Within PBEsol, the fcc Rh Σ3(112)[1-10] symmetric tilt GB with Al solute (1.41 solute atoms per nm²) (remark: the same calculation in r2SCAN missed its lab check) is found to have a segregation energy from its most stable site in bulk Rh (negative if bound) (most stable site) of -0.12 eV.